Simulation summary

MgYAl (P31m), Ge substituting for Al (next to 3 Mg and 6 Y), 1 in 9
functional: DFT-PBEsol
density of states N(E) averaged over approximately E<sub>F</sub> ± 0.4 eV: 0.452 states/eV per atom

NiCoLaP<sub>2</sub> (I-4m2), (100)-oriented surface, 3.8 Å thick layer
functional: DFT-PBEsol
calculated band gap: 0.0 eV

ScZrRuAg (P4mm), (110) surface, 4.5 Å film
functional: DFT (r2SCAN)
specific surface energy: 1.4 J m-2

FeIrCaGe<sub>2</sub> (I-4m2), Sc dopant on a Ca site, substitution level 1/5
functional: PBEsol+DMFT
largest long-lived d-shell local moment in the paramagnetic state: 1.620 μ_B
maximum instantaneous local moment of a d shell: 2.208 μ_B

ilmenite-type MgGeO3 (R-3), W substituting for Ge, 1 in 8
functional: DFT-PBEsol
substitutional energy: 1.5 eV

Nb<sub>3</sub>Te<sub>4</sub> (P6<sub>3</sub>/m), Se dopant on a Te site (6-fold site), substitution level 1/16
functional: hybrid DFT (HSE06)
substitutional energy: -0.6 eV

Sn<sub>2</sub>V<sub>5</sub>Ti (P-4m2), Hf dopant on a Ti site, substitution level 1/4
functional: DFT (r2SCAN)
density of states N(E) averaged over approximately E<sub>F</sub> ± 0.4 eV: 1.266 states/eV per atom

CuLa<sub>2</sub>Si<sub>2</sub> (C2/m), (010)-oriented surface, 8.4 Å thick layer
functional: hybrid DFT (HSE06)
remark: doubtful: it includes the strain energy of another functional's geometry
specific surface energy: 1.3 J m-2

Ga<sub>2</sub>TaTi<sub>3</sub>C<sub>2</sub> (P3m1), Cl dopant on a C site (next to 6 Ti), substitution level 1/8
functional: vdW-DF3-opt2
remark: doubtful: it includes the strain energy of another functional's geometry
substitutional energy: 1.4 eV

ordered Sn<sub>0.4</sub>Ge<sub>0.6</sub>Se<sub>0.4</sub>Te<sub>0.6</sub> (R3m)
functional: DFT-PBEsol
lowest zone-center optical phonon frequency (negative if imaginary): 27.95 cm^-1

orthorhombic magnesium silicon nitride (Pna2<sub>1</sub>), Ni dopant on a Si site, substitution level 1/8
functional: TASK
net spin magnetisation per cell: 3.992 μ_B
largest on-site spin moment: 1.944 μ_B

ScBaSi (P4/nmm), (100)-oriented surface, 9.5 Å thick layer
functional: DFT-PBEsol
specific surface energy: 0.9 J m-2

ZnWO4 (P2/c)
functional: hybrid DFT (HSE06)
calculated widest DOS gap near the Fermi level E<sub>F</sub>: 4.413 eV
calculated gap between the highest occupied and lowest unoccupied levels: 4.413 eV

Co<sub>7</sub>Mn (Fm-3m)
functional: PBEsol+DMFT
largest long-lived d-shell local moment in the paramagnetic state: 2.239 μ_B
maximum instantaneous local moment of a d shell: 2.837 μ_B

AlB2-type vanadium diboride, Cl dopant on a B site, substitution level 1/16
functional: WC
remark: doubtful: it includes the strain energy of another functional's geometry
substitutional energy: 8.5 eV

ordered Hf<sub>1.25</sub>Zr<sub>0.25</sub>Ti<sub>0.5</sub>N (P1), neutral Ti vacancy, periodic cell with 36 atoms
functional: DFT (r2SCAN)
density of states N(E) averaged over approximately E<sub>F</sub> ± 0.4 eV: 0.474 states/eV per atom

Mg2BeHg9S6Te6 (Cm)
functional: HSE12+SOC
average volume per atom: 29 Å^3/atom

CdIn<sub>2</sub>Se<sub>4</sub> (cadmium indium selenide) (Fmm2), Sc dopant on an In site (site 2 of 2), substitution level 1/8
functional: PET-MAD-S 1.6 (machine-learned potential)
substitutional energy: -2.3 eV

NaCl-type hafnium monoboride
functional: DFT (r2SCAN)
unit cell dimension a: 4.822 Å
density ρ: 11.21 g cm⁻³
average nearest-neighbour interatomic distance: 2.411 Å
average distance d<sub>avg</sub> from B to the 6 nearest atoms: 2.411 Å
experiment: a = 4.62 Å (NaCl type (B1), phase has wide homogeneity range, X-ray diffraction), density 12.8 g/cm³ (cubic B1, theoretical, from lattice)

ordered Cd<sub>0.8</sub>Zn<sub>0.2</sub>S<sub>0.8</sub>Te<sub>0.2</sub> (Imm2), (010)-oriented surface, 8.3 Å thick layer
functional: r²SCAN+rVV10
EA: 4.1 eV

CoTa<sub>8</sub> (I4/mmm), (110)-oriented surface, 6.8 Å thick layer
functional: HISS
work function φ: 5.1 eV

WTa<sub>2</sub>B<sub>2</sub> (P4/mbm)
functional: PET-OMat-S (machine-learned potential)
Hill shear modulus: 195.3 GPa
Hill-averaged Young's modulus: 477.4 GPa
elastic constant C<sub>11</sub>: 555.7 GPa
elastic constant C<sub>12</sub>: 134.2 GPa
elastic constant C<sub>13</sub>: 182.3 GPa
elastic constant C<sub>33</sub>: 472.6 GPa

Gd2GeO5 (P21/c), Na substituting for Ge, 1 in 4
functional: DD-RSH-CAM
remark: doubtful
calculated widest DOS gap near the Fermi level E<sub>F</sub>: 4.362 eV

SnIn<sub>3</sub> (I4/mmm), (100)-oriented surface, 9.4 Å thick layer
functional: DFT-PBEsol
work function φ: 4.0 eV